DFT results

At the r2SCAN+rVV10 with HSE06 band edges level, Fm-3m TaC(100) on I41/amd ScVO4(110) (remark: this method failed a lab check: a barrier's change between two metals on one substrate) shows an electron barrier of 0.42 eV and a hole barrier of 3.72 eV. At the r2SCAN+rVV10 level, the 2D heterostructure MoxW1−xTe2 (x = 0.25)/WSe2 shows a binding energy of 17.41 meV/Å², a spacing of 3.722 Å and an interface dipole of -0.041 eV. At the r2SCAN+rVV10 level, ZrSe3(001) [P2_1/m] covered by SrSb2O6(11-20) [P-31m] shows a work of separation of 0.29 J/m², a shortest distance across of 2.93 Å and an interface dipole of 0.60 eV. According to r2SCAN+rVV10, CuS(0001) [P6_3/mmc] covered by Co(0001) [P6_3/mmc] has a work of separation of 3.13 J/m², a shortest distance across of 2.11 Å and a contact potential of 1.34 eV. At the r2SCAN+rVV10 level, Ca4Bi2O(001) [I4/mmm] covered by ZrTe(10-10) [P-6m2] shows a shortest distance across of 3.33 Å and an interface dipole of 0.42 eV. According to r2SCAN+rVV10 with HSE06 band edges, a Ba2ZnBi2(010) [Ibam]/BaTiF6(10-10) [R-3m] stack has a valence offset (film less substrate) of 6.57 eV and a conduction offset (film less substrate) of -0.04 eV. According to r2SCAN+rVV10, TiN(100) [Fm-3m] covered by AlGaN2(010) [Pmc2_1] (remark: an idealized interface; this method failed its lab check) has an inverse interface capacitance with frozen ions of -1.3 m²/F and an added equivalent oxide thickness with frozen ions of -0.5 Å. According to r2SCAN, a ZrBi/6H-SiC(0001) stack has an interface energy of 1.54 J/m². At the r2SCAN with HSE06 band edges level, a NbB2/diamond(100) stack (remark: this method failed its lab check) shows an electron barrier of 4.26 eV and a hole barrier of 1.04 eV. According to r2SCAN, Re on Si(111) has an interface energy of 0.98 J/m². At the r2SCAN with hybrid band edges level, B2O3 on top of SiGe3 (remark: a learned potential made the glass; this method failed its lab check) shows an electron barrier of 4.46 eV and a hole barrier of 5.106 eV. According to r2SCAN with HSE06 band edges, AuPb2 on ZnO(0001) (remark: this method failed its lab check) has an electron barrier of -0.36 eV and a hole barrier of 2.86 eV. At the r2SCAN level, a NbS/β-Ga2O3(100) stack shows an interface energy of -0.50 J/m². At the r2SCAN with HSE06 band edges level, Al2O3 with a crystalline Ag3W metal gate, with 2 O/nm² at the interface (remark: a learned potential made the glass; doubtful) shows a hole barrier of 3.735 eV. According to HSE06+SOC, the Si1−xGex (x = 0.75)/Si1−xGex (x = 0.5) heterojunction on a (001) Si0.25Ge0.75 substrate has an electron barrier from the first layer into the second of -0.258 eV, a hole barrier from the first layer into the second of 0.159 eV, a calculated first layer's gap of 0.925 eV and a calculated second layer's gap of 0.826 eV. At the r2SCAN+rVV10 level, CuZn(110) on W2B(101) (CuAl2 structure) shows a work of separation of 3.84 J/m², a work of adhesion (at most twice the metal's surface energy) of 3.23 J/m², a contact angle of 0 degrees and a spacing of 1.70 Å. According to r2SCAN+rVV10, single-layer MoTe2 covered by ZrO2(111) [Fm-3m] (remark: an idealized interface; this method failed its lab check) has an inverse interface capacitance with frozen ions of 5.9 m²/F and an added equivalent oxide thickness with frozen ions of 2.0 Å. According to r2SCAN+rVV10 with HSE06 band edges, Pnma Ni2Si(100) on Fm-3m ScN(100) (remark: this method failed a lab check: a barrier's change between two metals on one substrate) has an electron barrier of 0.15 eV and a hole barrier of 0.77 eV. According to r2SCAN with hybrid band edges, SrO on top of Si (remark: a learned potential made the glass; this method failed its lab check) has an electron barrier of 0.735 eV and a hole barrier of 2.273 eV. At the r2SCAN with HSE06 band edges level, Ti2Ga3 on ZnTe(001) (remark: this method failed its lab check) shows an electron barrier of 1.45 eV and a hole barrier of 0.51 eV. According to r2SCAN+rVV10, Ag(111) [Fm-3m] covered by ScAl3N4(010) [Cm] (remark: this method missed its lab check) has an electronic permittivity of the film along the normal of 4.81. According to r2SCAN, Ru2Si on Si(001), with segregated C has an interface energy of 0.16 J/m². At the r2SCAN with HSE06 band edges level, a CoSi/AlGaN2(000-1) stack (remark: this method failed its lab check) shows an electron barrier of 0.20 eV and a hole barrier of 3.98 eV. According to r2SCAN, HfSiO4 with a HfSi metal gate (remark: a learned potential made the glass) has a work function of the parted electrode of 3.593 eV and a unrelaxed work of separation of 1.649 J/m². According to HSE06+SOC, In0.125Ga0.875Sb/In0.125Al0.1875Ga0.6875Sb on GaSb(001) has an electron barrier from the first layer into the second of 0.183 eV, a hole barrier from the first layer into the second of 0.082 eV, a calculated first layer's gap of 0.453 eV and a calculated second layer's gap of 0.717 eV. At the r2SCAN level, a Ni2Si/SiGe(110) stack shows an interface energy of 1.22 J/m². At the HSE06+SOC level, the CdS/CdS1−xSex (x = 0.375) heterojunction on a (001) Zn0.125Mg0.875Se substrate shows an electron barrier from the first layer into the second of -0.057 eV, a hole barrier from the first layer into the second of -0.283 eV, a calculated first layer's gap of 2.080 eV and a calculated second layer's gap of 1.740 eV. According to r2SCAN+rVV10, a stack of two Zr5P2Se4 monolayers has a normal stiffness of 55.2 GPa/nm, a shear stiffness of 16.7 GPa/nm and a gap between the layers' outermost nuclei of 3.015 Å. At the HSE06+SOC level, the GaAs/AlAs1−xPx (x = 0.625) heterojunction on a (001) GaAs substrate shows an electron barrier from the first layer into the second of -0.186 eV, a hole barrier from the first layer into the second of 0.778 eV, a calculated first layer's gap of 1.304 eV and a calculated second layer's gap of 1.895 eV. According to HSE06+SOC, the InxGa1−xP (x = 0.25)/GaAs1−xPx (x = 0.625) heterojunction on a (001) GaAs substrate has an electron barrier from the first layer into the second of -0.036 eV, a hole barrier from the first layer into the second of -0.201 eV, a calculated first layer's gap of 1.919 eV and a calculated second layer's gap of 1.682 eV. At the r2SCAN+rVV10 with HSE06 band edges level, a CrSBr(001) [Pmmn]/AgAlS2(101) [I-42d] stack shows a valence offset (film less substrate) of -0.29 eV and a conduction offset (film less substrate) of -1.75 eV. According to r2SCAN+rVV10, Pm-3m Ti3AlC(110) on P3221 SiO2(01-11) has a shortest distance across of 1.95 Å.